Simulation summary

Crystal & Symmetry & Case & Functional & Result \\
\hline
orthorhombic InPSTe$_{2}$ & Imm2, orthorhombic & P = 0.5 GPa & DFT (r2SCAN) & longest distance from S to its first shell of neighbours 2.952 Å; change in volume -2.777 % \\
PtNb2S4Se2 & C2/m & +2.4% biaxial strain in the (010) plane & r²SCAN+D3(BJ) & longest distance from S to its first shell of neighbours 2.635 Å; strain normal to the (010) plane -0.565 % \\
monoclinic ordered Li$_{2}$Si$_{0.5}$Ge$_{0.5}$S$_{3}$ & Cm, monoclinic & +3% equibiaxial strain in (001) & hybrid DFT (HSE06) & longest distance from S to its first shell of neighbours 2.637 Å; strain normal to the (001) plane -1.689 % \\
monoclinic ordered Zr$_{0.5}$Ti$_{0.5}$S$_{0.5}$Se$_{1.5}$ & Pm, monoclinic & uniaxially strained by +0.5% along [001] & r²SCAN+rVV10 & longest distance from S to its first shell of neighbours 2.548 Å; mean transverse strain -0.101 % \\
monoclinic C$_{3}$H$_{2}$F$_{6}$O$_{4}$S$_{2}$ & P2$_{1}$, monoclinic & P = 1 GPa & HSE06+D3 & longest distance from S to its first shell of neighbours 1.420 Å; change in volume -7.887 % \\
triclinic ordered Cu$_{2}$Zn$_{0.5}$Cd$_{0.5}$SiS$_{2}$Se$_{2}$ & P1, triclinic & uniaxially strained by -0.5% along [010] & DFT (r2SCAN) & longest distance from S to its first shell of neighbours 2.541 Å; mean transverse strain 0.151 % \\
Cu4In2Al2S6TeSe & P1 & at 1.5 GPa & hybrid DFT (HSE06) & longest distance from S to its first shell of neighbours 2.489 Å; change in volume -2.110 % \\
monoclinic ordered MoS$_{0.25}$Se$_{0.75}$Te & Cm, monoclinic & P = 8 GPa & r²SCAN+rVV10 & longest distance from S to its first shell of neighbours 2.409 Å; change in volume -11.87 % \\
cyclododecasulfur (sulfur) & - & - & r²SCAN+D3(BJ) & longest distance from S to its first shell of neighbours 2.052 Å \\
C10H6S2 & P-1 & at 1.5 GPa & HSE06+D3 & longest distance from S to its first shell of neighbours 1.725 Å; change in volume -10.12 % \\
Cu2V2Se3S3 & Pm & +0.75% uniaxial strain along [001] & r²SCAN+D3(BJ) & longest distance from S to its first shell of neighbours 2.400 Å; mean transverse strain -0.260 % \\
monoclinic Sn$_{4}$Ge$_{2}$S$_{3}$Te$_{3}$ & P2/m, monoclinic & P = 4.5 GPa & DFT (r2SCAN) & longest distance from S to its first shell of neighbours 3.107 Å; change in volume -8.231 % \\
orthorhombic carbon subsulfide & Cmce, orthorhombic & - & HSE06+D3 & longest distance from S to its first shell of neighbours 1.542 Å \\
Pd3S & Cmcm & +3% uniaxial strain along [100] & DFT (r2SCAN) & longest distance from S to its first shell of neighbours 2.459 Å; mean transverse strain -1.505 % \\
CuHg2InS4 & Cm & -2.4% biaxial strain in the (100) plane & DFT (r2SCAN) & longest distance from S to its first shell of neighbours 2.622 Å; strain normal to the (100) plane 1.906 % \\
wurtzite-stannite copper cadmium germanium sulfide & - & uniaxially strained by +1.6% along [001] & hybrid DFT (HSE06) & longest distance from S to its first shell of neighbours 2.565 Å; mean transverse strain -0.374 % \\